* ZB gallium arsenide, gallium vacancy defect neighboring antisite arsenic on the gallium sublattice, charge 0, spin 1/2, about C1 symmetry, nucleus: As with 4 Ga at 2.45 to 2.47 Å, 4.05 Å from the atom with the most spin: HSE06 (remark: probably depends on the cell's size; the isotropic part lacks core polarization; in a test radical the isotropic part was over 25% off the all-electron value) ⁷⁵As hyperfine principal component A_1 (ordered by increasing magnitude) 3.59 MHz, ⁷⁵As hyperfine principal component A_2 (ordered by magnitude) 4.22 MHz, largest-magnitude principal value of the ⁷⁵As hyperfine tensor 52.2 MHz